Calculated properties

We ran harmonic transition-state theory on rev-vdW-DF2 on the reaction Al(N(CH3)2)(CH3)* → Al(CH3)* + N(CH3)2* on Mo(321) (remark: this method missed its lab check on barriers) and found that its log10(k_1/s⁻¹), forward step, T = 200 °C is 11.8, its log10(k_1/s⁻¹), forward step, T = 300 °C is 12.0, its log10(k_1/s⁻¹), forward step, T = 400 °C is 12.2 and its base-10 logarithm of the per-site reverse rate constant in s⁻¹ at 300 °C and unit coverages is 6.4.
When C on Si's site next to O on N's site in β-Si3N4 (P63/m) (charge 0, spin 1/2, on the N site with 3 Si at a mean 1.73 Å, about Cs symmetry, nucleus: N with 1 C at 1.46 Å and 2 Si at 1.76 to 1.78 Å, 1.46 Å from the atom with the most spin, mean of 2 alike) is calculated with PBEsol on HSE06 geometries, the isotropic hyperfine parameter A_iso of ¹⁴N is 8.01 MHz, the dipolar hyperfine coupling T of ¹⁴N (A∥ = A_iso + 2T) is 2.50 MHz and the atomic spin population (Voronoi partitioning) is 0.061 electrons.
When AlFI⁻(g) → AlI⁻(g) + F(g) is calculated with ωB97M-V//ωB97X-D3(BJ) (remark: not checked against measurements), the fragmentation energy at 0 K is 6.71 eV.
We ran PBE0-D3(BJ)/SMD//B3LYP-D4 on Al–Sb bond cleavage in Al(OH)2(H2O)-SbH2 (a cluster model of AlSb) by HBr in aqueous solution (with 3 extra waters treated explicitly, 1 mol L⁻¹ preassembled etchant, metal first coordinates the incoming group) (remark: this method missed its lab check; the change with temperature is unreliable; the metal has fewer neighbors than in many solids, so may react far more easily than its film; the metal may hold too few waters; ωB97M-V's barriers on metals are below measured ones) and found that its per-bond log10 TST rate (rate in s⁻¹) for 1 M preassociated etchant at T = 80 °C is 6.3.
When an In atom (with a share of the trapped electrons; neighbours O at 2.11, 2.21, 2.23 and 2.35 Å; nearest metal Zn at 2.58 Å; 2.5 Å from the defect) at interstitial H (charge -1; as a hydroxyl; nearest metals In at 2.5 Å, In at 2.5 Å, In at 2.7 Å, Zn at 2.8 Å and Zn at 2.8 Å) in amorphous InGaZnO4 quenched at 3 K/ps is calculated with r²SCAN (remark: such values missed their lab check, which had only other elements; a learned potential made the glass; it may ionize in a larger cell; metals trap two of the electrons, and in HSE06 such forms are almost never as stable as charge +1; includes a lasting rearrangement of the glass), the ¹¹⁵In quadrupole coupling C_Q (eQV_zz/h) is -320 MHz and the EFG asymmetry parameter η is 0.60.
We ran GGA-PBEsol on perovskite-structured LaScO3 ((001) film coherently strained by -3% in plane, P21/m, pseudocubic frame with a ≤ b, monodomain at 0 K and fixed strain) (remark: not checked against measurements) and found that its out-of-plane differential permittivity averaged over fields from −1 to +1 MV/cm is 37.0, its out-of-plane induced polarization at 1 MV/cm is 3.19 μC cm⁻² and its energy-storage density W at 1 MV/cm normal to the film is 1.59 J/cm³.
When gaseous CCl4 (name: carbon tetrachloride) is calculated with CCSD(T)//ωB97X-D3(BJ), the vertical IE is 11.59 eV.
We ran scalar-relativistic MP2 on an isolated pair of neutral He and V atoms (lowest electronic state found, head-on collision, by centre-of-mass energy) (remark: not checked against measurements) and found that its minimum interatomic separation R_min in a collision at 1000 eV is 0.2131 Å and its minimum interatomic separation R_min in a collision at 3000 eV is 0.1107 Å.
We ran PBE0-D3(BJ)//ωB97X-D3(BJ) on the gas-phase dissociative electron attachment e⁻ + GePhCl3 → GePhCl2 + Cl⁻ (remark: not checked against measurements) and found that its thermochemical reaction threshold ΔE(0 K) is 0.39 eV.
When Br on C's site in 4H-SiC (P63mc) (on the 2b site with 4 Si neighbours at a mean 1.88 Å) is calculated with DD-RSH-CAM, the zero-phonon line (ZPL) for hole capture at q = +2 is 1.90 eV, the relaxation energy for hole capture in charge state +2 is 0.41 eV, the ⟨ħω⟩ (h⁺ capture, initial q = +2) is 73 meV, the lower limit of the Huang-Rhys parameter for hole capture at q = +2 is 5.6, the classical barrier ΔE_b for non-radiative hole capture in the +2 charge state is 1.37 eV and the photoluminescence peak energy for radiative recombination of a valence-band hole with the defect in charge state +2 is 1.49 eV.
When NH3 on Ru(0001) is calculated with r2SCAN+rVV10//rev-vdW-DF2 (remark: the same calculation in rev-vdW-DF2 missed its lab check), the ΔE_ads (negative for stable adsorption) is -1.30 eV.
When a Zn atom (bonded to 4 O at 1.92 to 2.08 Å) in amorphous ternary oxide containing gallium and zinc in a mole ratio of 1 to 2 (pristine, quenched model 1) is calculated with LAK on r2SCAN geometries (remark: such values missed their lab check; a learned potential made the glass), the C_Q (e²qQ/h) of ⁶⁷Zn is 23.2 MHz.